DFT results

formula  method  remark  thermochemical threshold at 0 K [eV]
gas-phase dissociative ionisation to a cation made up of loosely bound fragments (GeH₂(AsH₃) + e⁻ → GeH₂⁺ + AsH₃ + 2e⁻)  B2GP-PLYP-D3(BJ)//ωB97X-D3(BJ)  not checked against measurements  9.48